Computed values

[PET-OMat-S (machine-learned potential)] YbAgIn2 (Cmcm): shear modulus (Hill average) = 24.67 GPa, Young's modulus (Hill average) = 65.71 GPa, highest zone-centre vibration of the computed cell = 154.1 cm⁻¹, Poisson's ratio (Hill average) = 0.332, longitudinal speed of sound in a polycrystal = 3.279 km/s, transverse speed of sound in a polycrystal = 1.646 km/s